Compound; Space group; Case; Method; ΔEf [eV]
trigonal ordered In0.875Ga0.125Se; P3m1; Vac(Se)^{×} (site 8 of 8), 48-site supercell, all Δμ = 0 relative to the elemental phases; SevenNet-l3i5+D3(BJ) (machine-learned potential); 2.0